Computed values

r2SCAN+rVV10 gives a-Se38Te36Ge26 (remark: a learned potential made the glass) an electronic dielectric constant of 9.66 and a static dielectric constant of 17.1.

r2SCAN+rVV10 gives amorphous ZnO-doped SiO2 (5 mol% ZnO) (remark: a learned potential made the glass) a Cahill-Pohl minimum thermal conductivity at 300 K of 0.99 W/(m K), a Cahill-Pohl minimum thermal conductivity at high temperature of 1.1 W/(m K), a longitudinal speed of sound of 5.51 km/s and a transverse speed of sound of 3.35 km/s.